DFT results

| compound | system | theory | remark | ground-state partial charge on C from Bader analysis [e] | q_Bader(C) with the core hole (hole charge included) [e] | core-hole-induced increase in the adsorbate's Bader electron count (overestimates CT) | spread of the C 1s initial-state shifts across like atoms (highest minus lowest) [eV] |
|---|---|---|---|---|---|---|---|
| α-cristobalite SiO₂(101) surface with 4.9 single silanol groups per nm² | C atom (in C6H15HfO3; bonded to 3 H and C; one of 4 alike) of the adsorbed product of the step O-Hf(OiPr)3* + H2O → O-Hf(OH)(OiPr)2* + iPrOH (earlier: Hf(OiPr)4 monomer binds at O-H and loses OiPr as iPrOH), coverage 0.61 per nm² | r²SCAN on r²SCAN+rVV10 geometries | the product may have lower forms | 0.02 | -1.10 | 0.07 | 0.51 |
| Ru(0001) surface with a 1/4 ML p(2×2) oxygen adlayer in hcp hollow sites | C atom (bonded to 3 H and N; one of 8 alike) of intact adsorbed Zr(NMe2)4, coverage 0.99 per nm² | r²SCAN on r²SCAN+rVV10 geometries | - | 0.27 | -0.81 | 0.50 | 0.54 |